Calculated properties

transition-state theory on rev-vdW-DF2//r2SCAN+rVV10 gives the reaction [C4H7O2]* + HfCp(NMe2)3 → NMe2* + [C4H7O2]Hf(C5H5)(NMe2)2 (HfCp(NMe2)3 = (cyclopentadienyl)tris(dimethylamido)hafnium) at a full inhibitor layer of butanoic acid (bound by nPrCOOH + OH* → C4H7O2* + H2O; 3.4 per nm²), less one molecule per cell, on amorphous SiO2 with 4.1 OH per 100 Å² of surface (1.45 nm² cell, gas at 10 Pa) (remark: not checked against measurements; a higher saddle may lie on the way; an unconfirmed saddle; one patch of a glass that a learned potential made; the by-product is still bonded; the separated products may be too high; the slab has a lower form; with estimated vibrations) a log10 of the site-normalized net reaction rate in s⁻¹ at 150 °C, with competing channels neglected of -15.8, a log10 of the site-normalized net reaction rate in s⁻¹ at 250 °C, with competing channels neglected of -13.8 and a log10 of the site-normalized net reaction rate in s⁻¹ at 350 °C, with competing channels neglected of -12.3. transition-state theory on optB88-vdW//r2SCAN+rVV10 predicts that the reaction [C4H9O3P]H* + MoOCl4 → [C4H9O3P]MoOCl3* + HCl at a full inhibitor layer of butylphosphonic acid (bound by BuPO3H2 + OH* → PC4H10O3* + H2O; 5.4 per nm²), less one molecule per cell, on amorphous Al2O3 with 7.2 OH per 100 Å² of surface (1.11 nm² cell, gas at 10 Pa) (remark: not checked against measurements; a chelated product may be lower; one patch of a glass that a learned potential made; the reference layer relaxed to a lower form; the slab has a lower form; with estimated vibrations) has a log10 of the site-normalized net reaction rate in s⁻¹ at 250 °C, with competing channels neglected of -1.2, a log10 of the site-normalized net reaction rate in s⁻¹ at 400 °C, with competing channels neglected of -1.1 and a log10 of the site-normalized net reaction rate in s⁻¹ at 550 °C, with competing channels neglected of -1.0. transition-state theory on optB88-vdW//r2SCAN+rVV10 gives the reaction [C6H5S]* + Mo(CO)6 → [C6H5S]Mo(CO)5* + CO at a full inhibitor layer of benzenethiol (bound by PhSH + NH2* → C6H5S* + NH3; 3.4 per nm²) on amorphous Si3N4 with surface densities of 4.3 NH2 and 4.3 NH per nm² (1.16 nm² cell, gas at 10 Pa) (remark: not checked against measurements; an unconfirmed saddle; its edge-sharing tetrahedra may be unusually reactive; one patch of a glass that a learned potential made; the separated products may be too high; the slab has a lower form; with estimated vibrations) a log10 of the site-normalized net reaction rate in s⁻¹ at 150 °C, with competing channels neglected of -25.8, a log10 of the site-normalized net reaction rate in s⁻¹ at 250 °C, with competing channels neglected of -20.9 and a log10 of the site-normalized net reaction rate in s⁻¹ at 350 °C, with competing channels neglected of -17.6. transition-state theory on rev-vdW-DF2//r2SCAN+rVV10 predicts that the reaction SiMe3(NHSiMe3) → hmds* + H* (by N-H scission; SiMe3(NHSiMe3) = hexamethyldisilazane) on bare Cu(111) (0.88 nm² cell, gas at 10 Pa) (remark: this method missed its lab check on sticking probabilities; assumes that the H is carried off; crowded by its periodic images; with estimated vibrations) has a log10 of the site-normalized net reaction rate in s⁻¹ at 150 °C, with competing channels neglected of -13.7, a log10 of the site-normalized net reaction rate in s⁻¹ at 250 °C, with competing channels neglected of -11.3, a log10 of the site-normalized net reaction rate in s⁻¹ at 350 °C, with competing channels neglected of -9.6 and a log10 of the site-normalized net reaction rate in s⁻¹ at 450 °C, with competing channels neglected of -8.3. transition-state theory on rev-vdW-DF2//r2SCAN+rVV10 predicts that the reaction [CHO2]* + HfCp(NMe2)3 → NMe2* + [CHO2]Hf(C5H5)(NMe2)2* (HfCp(NMe2)3 = (cyclopentadienyl)tris(dimethylamido)hafnium) at a full inhibitor layer of HCOOH (bound by HCOOH → CHO2* + ½ H2; 7.6 per nm²) on clean Ru(0001) surface (1.57 nm² cell, gas at 10 Pa) (remark: not checked against measurements; a surface atom is drawn up, over an unknown barrier; from a constrained structure, not a true saddle; its electronic state is in doubt; the final products' energy is unknown; with estimated vibrations) has a log10 of the site-normalized net reaction rate in s⁻¹ at 150 °C, with competing channels neglected of -47.9, a log10 of the site-normalized net reaction rate in s⁻¹ at 250 °C, with competing channels neglected of -40.1 and a log10 of the site-normalized net reaction rate in s⁻¹ at 350 °C, with competing channels neglected of -34.7. transition-state theory on optB88-vdW//r2SCAN+rVV10 predicts that the reaction [C4H9S]* + MoOCl4 → Cl* + [C4H9S]MoOCl3* at a full inhibitor layer of butanethiol (bound by BuSH → C4H9S* + ½ H2; 5.9 per nm²) on clean Mo(110) surface (1.54 nm² cell, gas at 10 Pa) (remark: not checked against measurements; each molecule is taken to wait as the bound ion; from a constrained structure, not a true saddle; the adsorbed precursor is ionized, so this holds only at about one per cell; the top may be a constrained point on the way into the layer; with estimated vibrations) has a log10 of the site-normalized net reaction rate in s⁻¹ at 250 °C, with competing channels neglected of -9.6, a log10 of the site-normalized net reaction rate in s⁻¹ at 400 °C, with competing channels neglected of -5.0 and a log10 of the site-normalized net reaction rate in s⁻¹ at 550 °C, with competing channels neglected of -4.7. transition-state theory on optB88-vdW//r2SCAN+rVV10 predicts that the reaction Mo(CO)6 → Mo(CO)5* + CO* at a full inhibitor layer of ethanol (bound by EtOH → C2H5O* + ½ H2; 6.7 per nm²), less one molecule per cell, on bare W(110) (1.48 nm² cell, gas at 10 Pa) (remark: not checked against measurements; from a constrained structure, not a true saddle; other bonds change too; the inhibitors move aside, over an unknown barrier; the reference layer relaxed to a lower form; the top may be a constrained point on the way into the layer; with estimated vibrations) has a log10 of the site-normalized net reaction rate in s⁻¹ at 150 °C, with competing channels neglected of -26.4, a log10 of the site-normalized net reaction rate in s⁻¹ at 250 °C, with competing channels neglected of -21.8 and a log10 of the site-normalized net reaction rate in s⁻¹ at 350 °C, with competing channels neglected of -18.6. transition-state theory on HSE06-D3(BJ)//r2SCAN+rVV10 predicts that the reaction Hhfac → hfac* + H* (by O-H scission; Hhfac = hexafluoroacetylacetone (enol)) on amorphous HfO2 with 6.7 OH per 100 Å² of surface (1.19 nm² cell, gas at 10 Pa) (remark: r2SCAN+rVV10 missed its lab check on sticking probabilities; no saddle was found; one patch of a glass that a learned potential made; the product can fall back, so it assumes a further step that takes 1 s) has a log10 of the site-normalized net reaction rate in s⁻¹ at 150 °C, with competing channels neglected of 4.1, a log10 of the site-normalized net reaction rate in s⁻¹ at 250 °C, with competing channels neglected of 1.1, a log10 of the site-normalized net reaction rate in s⁻¹ at 350 °C, with competing channels neglected of -1.4 and a log10 of the site-normalized net reaction rate in s⁻¹ at 450 °C, with competing channels neglected of -3.2. transition-state theory on rev-vdW-DF2//r2SCAN+rVV10 gives the reaction O-H* + Zr(NMe2)4 → O-Zr(NMe2)3* + HNMe2 (Zr(NMe2)4 = tetrakis(dimethylamido)zirconium) on TiN(111) covered by a complete O layer continuing the N sublattice, with H on one third of the O atoms (0.93 nm² cell, gas at 10 Pa) (remark: this method missed its lab check on sticking probabilities; a lower, reacted state exists; from a constrained structure, not a true saddle; with estimated vibrations) a log10 of the site-normalized net reaction rate in s⁻¹ at 150 °C, with competing channels neglected of 4.2, a log10 of the site-normalized net reaction rate in s⁻¹ at 250 °C, with competing channels neglected of 4.1, a log10 of the site-normalized net reaction rate in s⁻¹ at 350 °C, with competing channels neglected of 4.1 and a log10 of the site-normalized net reaction rate in s⁻¹ at 450 °C, with competing channels neglected of 4.0.